Simulation summary

KAgH2 (C2/m) by r2SCAN → cell volume per atom 19.2 Å³ per atom
W3MoS5Se3 (P3m1), under uniaxial strain of +1.6% in the [11-20] direction by HSE06+D3(BJ) → min. optical phonon freq. at Γ (imag. as negative) 22.04 1/cm
MgHg3SSe2Te (Cm), (100) plane strained biaxially by +1.2% by SevenNet-l3i5+D3(BJ) (machine-learned potential) → cell volume per atom 29.4 Å³ per atom
Ta2Ti2CN3 (Pm) by PBEsol → E_f -1.16 eV per atom
La2Co2NiPtAs4 (C222) by optB88-vdW → electronic density of states near the Fermi level (within about 0.4 eV) 0.752 states/eV per atom, spin polarisation in the vicinity of the Fermi level -21.75 %, maximum spin magnetic moment on a single atom 0.845 μ_B
In5GaP6 (C222) by PBEsol → longitudinal wave speed cL in a polycrystal 4.962 km s⁻¹, aggregate shear-wave velocity VS 2.720 km s⁻¹, Debye temperature from elastic constants 311.1 K
LaSrPdAg (Amm2) by SevenNet-l3i5 (machine-learned potential) (remark: without LO-TO splitting) → highest-frequency Γ mode without LO–TO splitting 140 1/cm
HfTiIr2Ag2Ga2 (P-4m2) by r2SCAN → mass density 12.62 g/cm³, mean nearest-neighbor separation 2.716 Å, a-axis length 4.423 Å, cell length c 6.499 Å, mean bond length between the Ag site and its 13 nearest neighbours 2.889 Å